Simulation summary

non-crystalline Zn2SiO4, reaction Zn-O + NH3 → Zn-NH2 + H-O of one molecule with one Zn-O bond, at one 2.01 Å bond picked for a low transition state and for a low product, with the attacked Zn bonded to 4 O, and the leaving O to 1 Si and 2 Zn at angles of 94° and 143° to the bond, with the molecule beside it, before it reacts / r2SCAN+rVV10 (remark: a learned potential made the glass; other bonds change too) / internuclear distance r between the attacked zinc and the leaving oxygen: 2.00 Å / r(Zn_attacked–N_molecule): 3.45 Å / r(N_mol···H_transferred): 1.03 Å / r(leaving O···transferred H): 3.69 Å